Simulation summary

1T-iridium ditelluride; r2SCAN+rVV10; formation energy from the elements: -0.30 eV per atom
B6NbTa2 (#166); DFT (r2SCAN); formation energy from the elements: -0.73 eV per atom
Zr5Ge4 (P4/m); DFT (r2SCAN); formation energy from the elements: -0.71 eV per atom
Co27LuMn26 (#221); DFT (r2SCAN); formation energy from the elements: -0.10 eV per atom
Au6N3Ti2V2 (#166); DFT (r2SCAN); formation energy from the elements: -0.85 eV per atom
HfAl4C4 (P63mc); DFT (r2SCAN); formation energy from the elements: -0.40 eV per atom
Mo3N12Ti8 (#12); DFT (r2SCAN); formation energy from the elements: -1.48 eV per atom
F7Hg2Rb3 (#63); r2SCAN+rVV10; formation energy from the elements: -2.33 eV per atom
AgBiK2 (#63); r2SCAN+rVV10; formation energy from the elements: -0.40 eV per atom
Ag12Au7RhZn8 (#160); DFT (r2SCAN); formation energy from the elements: -0.06 eV per atom
titanium mononitride; DFT-PBEsol; formation energy from the elements: -1.92 eV per atom; vs experiment: formation enthalpy = -334 kJ/mol, or -1.73 eV/atom
Al6Ba4O14 (#42); DFT (r2SCAN); formation energy from the elements: -3.15 eV per atom
O9Si4Sr (#12); DFT (r2SCAN); formation energy from the elements: -3.08 eV per atom
CsTe2Y (#194); r2SCAN+rVV10; formation energy from the elements: -1.67 eV per atom
C15 HfW2; DFT (r2SCAN); formation energy from the elements: -0.17 eV per atom
Be8Hf9Te8 (#25); r2SCAN+rVV10; formation energy from the elements: -0.57 eV per atom
Br2Cl7H4K11O24Pt4S8 (#1), no spin; DFT (r2SCAN); formation energy from the elements: -1.53 eV per atom
Hf3GeB4 (R-3m); DFT (r2SCAN); formation energy from the elements: -0.88 eV per atom
Ag9Au17Sb (#44); DFT (r2SCAN); formation energy from the elements: -0.04 eV per atom
Hf3In2S6 (#162); DFT (r2SCAN); formation energy from the elements: -1.41 eV per atom
Sb2ZnZr5 (#5); r2SCAN+rVV10; formation energy from the elements: -0.66 eV per atom
Ge3RuSr (#107); DFT (r2SCAN); formation energy from the elements: -0.42 eV per atom
CaLi8 (#139); DFT (r2SCAN); formation energy from the elements: 0.02 eV per atom
Cu9Si4Sr (#140); DFT (r2SCAN); formation energy from the elements: -0.24 eV per atom
In6Ni3Te (#42); DFT (r2SCAN); formation energy from the elements: -0.14 eV per atom
AlAuBe (#216); DFT (r2SCAN); formation energy from the elements: -0.17 eV per atom
Ti4NiAg4 (I4/mmm); DFT (r2SCAN); formation energy from the elements: -0.11 eV per atom
CsLiSn2 (#194); r2SCAN+rVV10; formation energy from the elements: -0.38 eV per atom
As4CdLa2 (#8); DFT (r2SCAN); formation energy from the elements: -1.08 eV per atom
Ga2Te4Zr (#160); rev-vdW-DF2; formation energy from the elements: -0.47 eV per atom
Hf3InNi4Sn3Ta (#115); DFT (r2SCAN); formation energy from the elements: -0.53 eV per atom
aluminum thiophosphate (#112); r2SCAN+rVV10; formation energy from the elements: -0.69 eV per atom